Calculated properties

SrZrN$_2$ (R$\bar{3}$m, #166) was studied in GGA-PBEsol (remark: without LO-TO splitting), where its highest optical phonon frequency at Γ equals 587 1/cm.
CaIrSn (P4/nmm) was studied in GGA-PBEsol (remark: without LO-TO splitting), where its highest optical phonon frequency at Γ equals 207 1/cm.
lanthanum tungsten nitride (P2$_1$/m, #11) (lattice parameters set to YWN$_3$ values) was studied in GGA-PBEsol (remark: without LO-TO splitting), where its highest optical phonon frequency at Γ equals 976 1/cm.
Within PET-OMat-S (machine-learned potential), Mn2Fe3 (Fmmm) (at 6 GPa) (remark: without LO-TO splitting) is found to have a highest optical phonon frequency at Γ of 321 1/cm.
Ni$_5$SiAs (P4/mmm, #123) (-1% uniaxial deformation along [001]) was studied in r²SCAN (remark: without LO-TO splitting), where its highest optical phonon frequency at Γ equals 331 1/cm.
Rb4HgP2 (R-3m) was studied in GGA-PBEsol (remark: without LO-TO splitting), where its highest optical phonon frequency at Γ equals 323 1/cm.
Within HSE, HfNbInC (P$\bar{3}$m1, #164) (remark: without LO-TO splitting) is found to have a highest optical phonon frequency at Γ of 636 1/cm.
TiRuAl5 (P4/mmm) was studied in GGA-PBEsol (remark: without LO-TO splitting), where its highest optical phonon frequency at Γ equals 381 1/cm.
Within r²SCAN, BaMg2Sb2O8 (R-3) (remark: without LO-TO splitting) is found to have a highest optical phonon frequency at Γ of 793 1/cm.
Within GGA-PBEsol, Pd$_7$Zn (Fm$\bar{3}$m, #225) (remark: without LO-TO splitting) is found to have a highest optical phonon frequency at Γ of 248 1/cm.
Within r2SCAN+D3(BJ), IGZO (R3m, #160) (-4.5% uniaxial deformation along [11$\bar{2}$0]) (remark: without LO-TO splitting) is found to have a highest optical phonon frequency at Γ of 658 1/cm.
Co2C (Pnnm) (+1.2% uniaxial strain along [100]) was studied in r²SCAN (remark: without LO-TO splitting), where its highest optical phonon frequency at Γ equals 687 1/cm.
Within HSE, SrPbCu$_2$Sb$_2$ (P$\bar{3}$m1, #164) (remark: without LO-TO splitting) is found to have a highest optical phonon frequency at Γ of 176 1/cm.
Ti$_3$Rh$_5$ (P4/mmm, #123) was studied in SevenNet-l3i5 (machine-learned potential) (remark: doubtful: it relaxed to a cell whose proportions differ from the given one's by over 8%; without LO-TO splitting), where its highest optical phonon frequency at Γ equals 292 1/cm.
Ir$_3$Ga$_2$Al (P4/mmm, #123) (ε$_{biax}$ = -0.75% in the (001) plane) was studied in r²SCAN (remark: without LO-TO splitting), where its highest optical phonon frequency at Γ equals 384 1/cm.
Within HSE06+D3(BJ), ReMoS3Te (P3m1) (at 1.5 GPa) (remark: without LO-TO splitting) is found to have a highest optical phonon frequency at Γ of 493 1/cm.
CsNaZn$_2$P$_2$ (P$\bar{3}$m1, #164) was studied in GGA-PBEsol (remark: without LO-TO splitting), where its highest optical phonon frequency at Γ equals 329 1/cm.
KNaAg2Se2 (P-3m1) was studied in GGA-PBEsol (remark: without LO-TO splitting), where its highest optical phonon frequency at Γ equals 171 1/cm.
SrMgZn$_2$F$_8$ (Cmmm, #65) (ε$_{biax}$ = +0.8% in the (001) plane) was studied in GGA-PBEsol (remark: without LO-TO splitting), where its highest optical phonon frequency at Γ equals 484 1/cm.
Within GGA-PBEsol, HgSc₄As₄Se (#160) (+3% [112̄0] uniaxial strain) (remark: without LO-TO splitting) is found to have a highest optical phonon frequency at Γ of 292 1/cm.
Within GGA-PBEsol, Ga$_3$BP$_4$ (R3m, #160) (-1% uniaxial deformation along [0001]) (remark: without LO-TO splitting) is found to have a highest optical phonon frequency at Γ of 728 1/cm.
Within SevenNet-0 (machine-learned potential), Pd$_9$InSb$_2$ (P$\bar{3}$m1, #164) (remark: without LO-TO splitting) is found to have a highest optical phonon frequency at Γ of 168 1/cm.
Within HSE, SbAlF$_6$ (R$\bar{3}$, #148) (remark: without LO-TO splitting) is found to have a highest optical phonon frequency at Γ of 615 1/cm.
Within MACE-MPA-0+D3(BJ) (machine-learned potential), Ca4ZnO5 (I4) (+1.8% shear strain between [001] and [110]) (remark: without LO-TO splitting) is found to have a highest optical phonon frequency at Γ of 441 1/cm.